{"compound": "La2Pt3CuP4", "space_group": "No. 115", "method": "r2SCAN", "ρλ product along the least favorable axis [×10⁻¹⁶ Ω m²]": 54.7}
{"compound": "K2Ga2As2O7", "space_group": "No. 44", "method": "r2SCAN", "effective mass of electrons [m_e]": 1.80}
{"compound": "C12H10N4", "space_group": "No. 14", "method": "r²SCAN+rVV10 shifted to the HSE06 gap", "refractive index extrapolated to infinite wavelength": 1.90, "electronic dielectric constant": 3.59, "n(589 nm)": 1.99, "long-wavelength refractive-index anisotropy": 0.608, "birefringence Δn at 589 nm": 0.747, "Abbe value": 11}
{"compound": "LaRh5P3", "space_group": "No. 63", "method": "r2SCAN", "mean Bader atomic volume of lanthanum [Å3]": 21.1, "mean Bader atomic volume of rhodium [Å3]": 15.8, "mean Bader atomic volume of phosphorus [Å3]": 14.2}